Calculated properties

With r²SCAN+rVV10, we obtain for a surface Ru atom (bonded to O and 9 Ru, and to C of the adsorbate; 1.1 Å below the adsorbate-free surface's top heavy atom; one of 2 alike) beside intact adsorbed CH2 on O(2×2)/Ru(0001) surface with hcp-site O at 1/4 ML coverage (adsorption density 0.99 nm⁻²) a bond distance R(Ru–O) of 2.04 Å, a d_min(Ru–Ru) of 2.60 Å, a maximum Ru–Ru bond length of 2.84 Å and a d(Ru–C_ads) of 2.03 Å.